DFT results

Calculations on the (11-20) face of Li<sub>2</sub>NbBiO<sub>6</sub> (R-3) (thickness t = 5.2 Å) with vdW-DF-cx yield an EA of 5.51 eV.
Calculations on the (11-20) face of hexagonal Y<sub>2</sub>O<sub>2</sub>S (P-3m1) (thickness t = 3.8 Å) with vdW-DF-cx yield an EA of 2.03 eV.
With PBEsol, we obtain for the (11-20) face of Tl<sub>3</sub>AsSe<sub>3</sub> (R3m) (thickness t = 14.7 Å) an EA of 3.83 eV.
With PBE+D3(BJ), we obtain for a freestanding sheet of 1T-HfSe<sub>2</sub> (P-3m1) (4 monolayers) an EA of 5.08 eV.
With HSE06@PBE, we obtain for the (110) face of zincblende SnC (H-capped slab of thickness 5.3 Å) an EA of 2.09 eV.
With PBE0@PBE, we obtain for a freestanding sheet of GaSe an EA of 3.41 eV.
With WC, we obtain for the (100) face of tetragonal LaOCl (thickness t = 6.2 Å) an EA of 1.45 eV.
With HSEsol, we obtain for the (110) face of chalcopyrite CuGaSe<sub>2</sub> (thickness t = 10.0 Å) an EA of 4.11 eV. As measured, CuGaSe2 (I-42d) has an electron affinity of 4 eV.
Calculations on a freestanding sheet of Sb<sub>2</sub>Se<sub>3</sub> (Pnma) (1 layer thick) with RPBE+D3(BJ) yield an EA of 4.39 eV. When Sb2Se3 (Pnma) is measured, the electron affinity is 4.15 eV.
With r2SCAN+D3(BJ), we obtain for a freestanding sheet of PbF<sub>4</sub> (I4/mmm) (1 layer thick) an EA of 7.73 eV.
With r2SCAN, we obtain for the (11-20) face of ordered In<sub>0.5</sub>Ga<sub>0.5</sub>As (P3m1) (thickness t = 10.4 Å) an EA of 3.97 eV.
Calculations on the (010) face of Ta<sub>2</sub>O<sub>5</sub> (Cmmm) (thickness t = 13.1 Å) with PBE yield an EA of 4.65 eV. In experiments on Ta2O5 (phase not stated), the electron affinity is 3.3 eV.